First-principles data

silicon, H_i–Ag_Si pair, charge +1, spin 1/2, about C1 symmetry, nucleus: Si with 4 Si at 2.35 to 2.36 Å, 3.74 Å from the atom with the most spin
functional: HSE
remark: the isotropic part lacks core polarization
isotropic hyperfine interaction with the ²⁹Si nucleus: -16.3 MHz
b(²⁹Si) (A∥ = a + 2b): -4.42 MHz

reaction AlCpI* → Al(Cp)* + I* on Al/Ni-terminated NiAl(110)
functional: rev-vdW-DF2
remark: this method missed its lab check; no saddle was found on the path
barrier along the proposed path, relative to the adsorbed reactant: 0.00 eV

gaseous Si(OH)(OEt), name: ethoxo(hydroxo)silicon
functional: ωB97M-V without VV10//ωB97X-D3(BJ)
permanent dipole moment: 1.44 D

amorphous In-Zn-O with In:Zn = 1:5, Zn atom (bonded to 3 O; to 4 O without the defect; 1.71 Å from the defect) at an O vacancy (charge 0; the missing O was bonded to 1 In and 3 Zn; nearest metals Zn at 1.6 Å, Zn at 1.7 Å, In at 2.2 Å, Zn at 2.6 Å and Zn at 3.1 Å)
functional: HSE06 on r²SCAN geometries
remark: such values missed their lab check; a learned potential made the glass
⁶⁷Zn C_Q: -21.1 MHz

MoHCp(CO)2 adsorbed on Mo(110)
functional: RPBE//rev-vdW-DF2
remark: the same calculation in rev-vdW-DF2 missed its lab check; some starts fell apart, so it may be short-lived
formation energy (reference phases: Mo(s), CH4(g), H2O(g), H2(g)): 7.26 eV

near-interface regular oxygen atom, a-HfO2 on a-InGa3Zn2O8, 3.4 Å into the amorphous HfO2 from interface 1, total charge +1, reaction: O-H → H on another O, sought towards the channel's middle
functional: HSE06 + transition-state theory with a kT/h prefactor
remark: one path at one site in one model; an end point may not be fully relaxed; may include a change elsewhere in the stack; not checked against measurements
order of magnitude, log10(k/s⁻¹), of the forward rate with zero-point vibrational energy correction at 125 °C: 5.4
order of magnitude, log10(k/s⁻¹), of the forward rate with zero-point vibrational energy correction at 400 °C: 8.7

gaseous Ti(CF3)(OMe)3, name: trimethoxo(trifluoromethyl)titanium
functional: binary-encounter-Bethe (BEB) theory on Hartree-Fock orbitals with an ωB97M-V threshold
remark: not checked against measurements; Hartree-Fock's electronic state may differ from DFT's
maximum total electron-impact ionization cross section: 19.3 Å²
electron ionization (EI) cross-section peak energy: 98 eV

sulfur–cobalt neutral-atom pair in isolation, lowest potential curve found, separated-atom asymptote set to zero
functional: scalar-relativistic CCSD(T)
remark: not checked against measurements
E_int at R = 1.2 Å: 20.27 eV
E_int at R = 1.3 Å: 11.74 eV
E_int at R = 1.4 Å: 5.912 eV
E_int at R = 1.5 Å: 2.008 eV
E_int at R = 1.6 Å: -0.462 eV

C-type yttrium oxide, point defect Si_Y, ground-state structure at each charge state q
functional: DD-r²SCAN
remark: not checked against measurements
relaxation volume (charge state +1, electron reservoir at the VBM): -12.5 Å3
relaxation volume at charge +1, Fermi level at the bottom of the conduction band: -7.9 Å3
minimum dE_f/dε over defect orientations for biaxial tensile strain in the (001) plane, q = +1, EF at the VBM: 81 meV/%
biaxial strain coefficient of the defect formation energy ((001) plane, tensile positive), highest value over all orientations, charge state +1, Fermi energy at the valence-band edge: 145 meV/%
rate of change of the formation energy with uniaxial-stress tensile strain along [110], q = +1, Fermi energy at the valence band edge, lowest value over orientations: 4 meV/%
maximum strain derivative of the defect formation energy over orientations, uniaxial tension along [110], charge state +1, Fermi level at the VBM: 59 meV/%

isolated slab with 6 metal-atom layers built from bulk P21/c HfO2 in the (100) orientation, after adsorption of 1 HCl per 27 Å² on each of the two surfaces
functional: r²SCAN+rVV10
remark: not checked against measurements; sensitive to the arrangement of H; the k-mesh can miss a band edge
ionization energy averaged over both surfaces: 8.32 eV
EA (average of both surfaces): 4.07 eV
calculated bandgap energy (counting any surface states): 4.2 eV

reaction Ta((CH3)3CN)(N(CH3)2)2* → Ta(N(CH3)2)2* + (CH3)3CN* on Al-terminated Al3Ta(110)
functional: harmonic transition-state theory on RPBE//rev-vdW-DF2
remark: the saddle has no imaginary mode on a rigid slab
log10 of the forward rate constant in s⁻¹ at 200 °C: -3.6
log10 of the forward rate constant in s⁻¹ at 300 °C: -0.9
log10 of the forward rate constant in s⁻¹ at 400 °C: 1.0
log10 of the reverse rate constant in s⁻¹ at 300 °C, per site at unit coverages: 2.8

Si vacancy with added H near the interface of SiO2 on Si(001) (model 3), 3.4 Å from interface 1 on the Si side
functional: HSE
remark: one site in one model; a nearby site is lower; a lower state of another sort isn't counted; includes a wider rearrangement of the stack; not checked against measurements
defect binding energy (positive if binding is favorable) relative to H_i placed 8.3 Å inside the Si, with the Fermi energy at the VBM of Si: 1.71 eV
binding energy relative to interstitial H at a depth of 8.3 Å in the Si (positive if bound) with the Fermi level at Si midgap: 1.88 eV